According to r2SCAN+rVV10, a 5-atom Pt cluster on bare monoclinic HfO2(-111) (lowest flat-lying form) (remark: the flat form isn't level) has a shortest Pt-Pt distance within the cluster of 2.45 Å, a shortest distance to a surface O atom of 2.00 Å, a net Bader charge on the cluster of -0.36 e, a net Hirshfeld spin moment on the cluster of 0.0 μB and an adhesion energy against the free cluster frozen in this shape (positive if bound) of 7.76 eV. According to RPBE, Pt ad-cluster of 3 atoms on Co(0001) (most stable 3D or vertical isomer) has a shortest Pt-Pt distance within the cluster of 2.52 Å, a shortest distance to a surface Co atom of 2.40 Å, a net Bader charge on the cluster of -0.93 e, a net Hirshfeld spin moment on the cluster of 1.3 μB and an adhesion energy against the free cluster frozen in this shape (positive if bound) of 6.37 eV. At the r2SCAN+rVV10 level, a 5-atom Pt cluster on Si(111), with one CH3 on each top Si atom (lowest flat-lying form) (remark: the flat form may be barely stable, or a saddle) shows a shortest Pt-Pt distance within the cluster of 2.43 Å, a shortest distance to a surface H atom of 2.57 Å, a net Bader charge on the cluster of -0.19 e, a net Hirshfeld spin moment on the cluster of 2.4 μB and an adhesion energy against the free cluster frozen in this shape (positive if bound) of 1.00 eV. At the r2SCAN+rVV10 level, Pt ad-cluster of 2 atoms on Cu(111) (most stable 3D or vertical isomer) shows a shortest Pt-Pt distance within the cluster of 2.35 Å, a shortest distance to a surface Cu atom of 2.41 Å, a net Bader charge on the cluster of -0.50 e, a net Hirshfeld spin moment on the cluster of 1.2 μB and an adhesion energy against the free cluster frozen in this shape (positive if bound) of 3.58 eV. At the r2SCAN+rVV10 level, Pt_3 cluster on the clean MgO(100) surface (lowest-energy flat-lying configuration) shows a shortest Pt-Pt distance within the cluster of 2.48 Å, a shortest distance to a surface O atom of 2.06 Å, a net Bader charge on the cluster of -0.87 e, a net Hirshfeld spin moment on the cluster of 0.1 μB and an adhesion energy against the free cluster frozen in this shape (positive if bound) of 4.10 eV.